With PBEsol ΔSCF on r2SCAN+rVV10 geometries, we obtain for a surface Al atom (bonded to 6 O; 2.8 Å below the surface's top heavy atom) of a-Al2O3 functionalized with OH at 7.2 groups/nm² (remark: one small patch, and a learned potential made the glass; the surface is metastable, as it has a lower form) an Al 2p3/2 relative binding energy (substrate line set to zero) of 0.43 eV.